DFT results

formula	case	method	remark	shift of the vacuum level by the adsorbate (relative to the adsorbate-free surface) [eV]
a-HfO2 (6.7 OH/nm²)	intact adsorbed Zr(NMe2)4, adsorption density 0.84 nm⁻²	r2SCAN on r2SCAN+rVV10 geometries	one small patch, and a learned potential made the glass; at best metastable, as a reacted form is lower; a bond of the surface opens	-0.22
OH/H-terminated Si(100)-(2×1) (one of each per dimer, all OH on the same side of the dimer row)	reacted CO (inserted into a surface Si-Si bond), adsorption density 0.85 nm⁻²	r2SCAN on r2SCAN+rVV10 geometries	other products may be lower	0.34